{"formula": "La4YIn5", "sg": "P4/mmm, tetragonal", "xc": "r²SCAN", "average partial charge on lanthanum by Bader partitioning [e]": 1.18, "average partial charge on yttrium by Bader partitioning [e]": 1.45, "average partial charge on indium by Bader partitioning [e]": -1.23}
{"formula": "V2Ni5Rh2", "sg": "P-1", "xc": "r²SCAN", "average partial charge on vanadium by Bader partitioning [e]": 1.09, "average partial charge on nickel by Bader partitioning [e]": -0.19, "average partial charge on rhodium by Bader partitioning [e]": -0.63}
{"formula": "LaY2Pt2AgIn3", "sg": "Amm2, orthorhombic", "xc": "r²SCAN", "average partial charge on lanthanum by Bader partitioning [e]": 1.47, "average partial charge on yttrium by Bader partitioning [e]": 1.73, "average partial charge on platinum by Bader partitioning [e]": -1.79, "average partial charge on silver by Bader partitioning [e]": -0.87, "average partial charge on indium by Bader partitioning [e]": -0.16}
{"formula": "La2MnNiGe4", "sg": "Amm2, orthorhombic", "xc": "r²SCAN", "average partial charge on lanthanum by Bader partitioning [e]": 1.50, "average partial charge on manganese by Bader partitioning [e]": 0.31, "average partial charge on nickel by Bader partitioning [e]": -0.38, "average partial charge on germanium by Bader partitioning [e]": -0.73}
{"formula": "K4LiRh3O8", "sg": "R-3m, rhombohedral", "xc": "r²SCAN", "average partial charge on potassium by Bader partitioning [e]": 0.82, "average partial charge on lithium by Bader partitioning [e]": 0.91, "average partial charge on rhodium by Bader partitioning [e]": 1.46, "average partial charge on oxygen by Bader partitioning [e]": -1.07}
{"formula": "CaLa2Se4", "sg": "P2/m", "xc": "r2SCAN+rVV10", "average partial charge on calcium by Bader partitioning [e]": 1.51, "average partial charge on lanthanum by Bader partitioning [e]": 1.84, "average partial charge on selenium by Bader partitioning [e]": -1.30}
{"formula": "CaSnSe2", "sg": "P4/nmm, tetragonal", "xc": "r2SCAN+rVV10", "average partial charge on calcium by Bader partitioning [e]": 1.50, "average partial charge on tin by Bader partitioning [e]": 0.93, "average partial charge on selenium by Bader partitioning [e]": -1.21}
{"formula": "TiNbB4", "sg": "Immm, orthorhombic", "xc": "r²SCAN", "average partial charge on titanium by Bader partitioning [e]": 1.52, "average partial charge on niobium by Bader partitioning [e]": 1.43, "average partial charge on boron by Bader partitioning [e]": -0.74}